At the r2SCAN+rVV10 level, a single Co adatom on the Cu(111) surface alloy with 25 at.% In in the outermost layer (remark: the added element's arrangement is assumed) shows a distance to the nearest Cu atom (at its lowest site) of 2.39 Å, a height above the clean surface's outermost atom (at its lowest site) of 1.04 Å, a Bader charge (at its lowest site) of 0.14 e and a magnitude of its Hirshfeld spin moment (at its lowest site) of 2.04 μB.